rev-vdW-DF2 gives gaseous Fe(C14H14O2) (C14H14O2 has SMILES c1cc2[c-](c1)COCc1ccc[c-]1COC2) (from the crystal with space group P21/c, Z = 8 per primitive cell) a molecular dipole moment of 1.94 D and an average Fe–C bond length of 2.020 angstrom.

ωB97X-D3(BJ) predicts that gaseous WHF(CO)5 has a molecular dipole moment of 1.42 D.

ωB97X-D3(BJ) gives gaseous Ta(CH3)3(OH)Cl a molecular dipole moment of 3.86 D.

ωB97M-V without VV10//ωB97X-D3(BJ) gives gaseous W(CO)5(thf) (name: pentacarbonyl(tetrahydrofuran)tungsten) a molecular dipole moment of 7.74 D.

ωB97X-D3(BJ) gives gaseous Mo((CH3)3CN)2(N(CH3)2)Cl a molecular dipole moment of 4.26 D.

ωB97M-V without VV10//ωB97X-D3(BJ) predicts that gaseous CoCp(C2Me2)(CO) (name: (2-butyne)(carbonyl)(cyclopentadienyl)cobalt) has a molecular dipole moment of 1.43 D.

ωB97X-D3(BJ) gives gaseous Sn(N(CH3)2)3I a molecular dipole moment of 1.35 D.

ωB97X-D3(BJ) predicts that gaseous Sc(N(CH3)2)2Br has a molecular dipole moment of 3.53 D.

rev-vdW-DF2 gives gaseous Sc(C5H4SiMe3)3 (C5H4SiMe3 has SMILES C[Si](C)(C)c1cc[cH-]c1) (from the crystal with space group Pbca, 8 formula units per primitive cell, hypothetical packing copied from the Lu analogue) a molecular dipole moment of 0.03 D and an average Sc–C bond length of 2.583 angstrom.

ωB97M-V without VV10//ωB97X-D3(BJ) gives gaseous CoCp(vtms) (name: (cyclopentadienyl)(vinyltrimethylsilane)cobalt) a molecular dipole moment of 1.13 D.

ωB97X-D3(BJ) predicts that gaseous RuF4I has a molecular dipole moment of 2.56 D.

rev-vdW-DF2 gives gaseous InC10H21N2, the monomer of In2(C8H15N2)2(Me)4 (C8H15N2 has SMILES CC(C)(C)N=C1CCC[N-]1) (from the crystalline phase in P21/c with Z_prim = 4, hypothetical structure borrowing the Al analogue's packing) a molecular dipole moment of 1.78 D.

ωB97X-D3(BJ) predicts that gaseous Sc(CH3C(O)O)Cl2 has a molecular dipole moment of 4.67 D.

ωB97X-D3(BJ) predicts that gaseous Mo(CH3)2Cl3 has a molecular dipole moment of 0.54 D.

rev-vdW-DF2 gives gaseous Be2Cl4, the dimer of BeCl2 (from the crystal with space group I41/acd, Z = 16 per primitive cell) a molecular dipole moment of 0.00 D and a lowest vibrational frequency in the harmonic approximation of 34 cm-1.

ωB97X-D3(BJ) predicts that gaseous Sb(N(CH3)2)3 has a molecular dipole moment of 0.31 D.

ωB97X-D3(BJ) predicts that gaseous Ni(N(CH3)2)Cl has a molecular dipole moment of 5.41 D.

ωB97X-D3(BJ) gives gaseous Rh(OOH)(cod) (cod: 1,5-cyclooctadiene) a molecular dipole moment of 2.98 D.

rev-vdW-DF2 gives gaseous Cr(C11H12O)(CO)3 (C11H12O has SMILES C=C(C)C1Cc2ccccc2O1) (from the crystal with space group P43212, 8 formula units per primitive cell) a molecular dipole moment of 6.36 D and an average Cr–C bond length of 2.090 angstrom.

ωB97M-V without VV10//ωB97X-D3(BJ) predicts that gaseous SeMe(NHtBu) (name: (tert-butylamido)(methyl)selenium) has a molecular dipole moment of 0.70 D.

ωB97X-D3(BJ) gives gaseous NbH3Cl2 a molecular dipole moment of 0.76 D.

ωB97X-D3(BJ) predicts that gaseous Pt(CH3CH(CH3)O)F5 (remark: a species has a lower, rearranged form) has a molecular dipole moment of 8.44 D.

rev-vdW-DF2 predicts that gaseous Ga(C14H23N2O2)(Me)2 (C14H23N2O2 has SMILES CC(C1=NC(C(C)C)CO1)=C1[N-]C(C(C)C)CO1) (from the crystal with space group P212121, 8 formula units per primitive cell, hypothetical packing copied from the Al analogue) has a molecular dipole moment of 0.41 D, an average Ga–N bond length of 1.988 angstrom and an average Ga–C bond length of 1.984 angstrom.

ωB97X-D3(BJ) predicts that gaseous In(CH3CH(CH3)O)F2 has a molecular dipole moment of 3.39 D.

ωB97X-D3(BJ) predicts that gaseous SiH2ClNH2 has a molecular dipole moment of 2.00 D.

ωB97X-D3(BJ) gives gaseous Ru(CH2CHCH2)2(NH2)2 a molecular dipole moment of 1.68 D.

ωB97X-D3(BJ) gives gaseous Mo(NH2NH)F4 a molecular dipole moment of 4.94 D.

ωB97M-V without VV10//ωB97X-D3(BJ) gives gaseous Y(NCO)3 (name: tris(isocyanato)yttrium) a molecular dipole moment of 0.03 D.

ωB97X-D3(BJ) predicts that gaseous RuO3(OH)(SH) (remark: a species has a lower, rearranged form; a ground state's spin is unsure) has a molecular dipole moment of 2.17 D.

rev-vdW-DF2 predicts that gaseous Ga2(CH2SiMe3)4(OiPr)2 (CH2SiMe3 has SMILES C[Si](C)(C)[CH2-]) (from the crystal with space group P-1, 2 formula units per primitive cell, hypothetical packing copied from the In analogue) has a molecular dipole moment of 0.94 D, an average Ga–O bond length of 1.990 angstrom and an average Ga–C bond length of 1.981 angstrom.

ωB97X-D3(BJ) predicts that gaseous Mo(CH3CH2O)F5 has a molecular dipole moment of 5.24 D.

rev-vdW-DF2 predicts that gaseous Dy2(C7H11O4)6 (C7H11O4 has SMILES CCOC(=O)C=C([O-])OCC) (from the crystal with space group P-1, Z = 2 per primitive cell) (remark: a free molecule wasn't fully relaxed) has a molecular dipole moment of 0.00 D, an average Dy–O bond length of 2.379 angstrom and a mean Dy–Dy distance across the bridging ligands of 3.931 angstrom.